Simulation summary

compound; system; functional; remark; desorption energy (E_des) of the etch product [eV]
clean Y2O3(111) slab with the bixbyite structure; reaction YCl3(THF)2* + 3 H* (on O) → Y vacancy holding 3 H + YCl3(THF)2(g) at a top Y atom (originally bonded to 5 O), lateral cell area of 1.94 nm²; RPBE//r²SCAN+rVV10; "not checked against measurements; a state may be metastable"; 2.60